Q: What does r2SCAN meta-GGA give for LaMgPt2Ga [I-4m2]?
A: The interband ε2 (3 eV) is 13 and the interband ε2 (5 eV) is 6.9.

Task: estimate the r2SCAN meta-GGA result for Pd9Sc2Sn [No. 123].
Answer: interband ε2 (0.5 eV) 53, interband ε2 (0.75 eV) 31, interband ε2 (1 eV) 22, interband ε2 (1.25 eV) 25, interband ε2 (1.5 eV) 27 and interband ε2 (2 eV) 27

Q: What does r2SCAN meta-GGA give for Ga2La3Pd4 [No. 12]?
A: The interband ε2 (0.5 eV) is 89, the interband ε2 (0.75 eV) is 55, the interband ε2 (1 eV) is 37, the interband ε2 (1.25 eV) is 25, the interband ε2 (1.5 eV) is 18 and the interband ε2 (2 eV) is 12.

Q: What does r2SCAN meta-GGA give for C3InY3 [No. 51]?
A: The interband ε2 (0.5 eV) is 22, the interband ε2 (0.75 eV) is 24, the interband ε2 (1 eV) is 16, the interband ε2 (1.25 eV) is 14, the interband ε2 (1.5 eV) is 11 and the interband ε2 (2 eV) is 9.4.